* amorphous Al2SiO5, one Ne atom, at one cell's bottleneck, in a ring of 2 Al, 3 Si and 5 O atoms, centred 1.62 Å from the nearest atom of the undisturbed glass, closest contact Ne to O 2.20 Å, at the transition state: r2SCAN+rVV10 (remark: a learned potential made the glass) Bader charge on Ne -0.06 e, largest single-atom displacement of the glass network 0.58 Å, strain energy stored in the glass 0.56 eV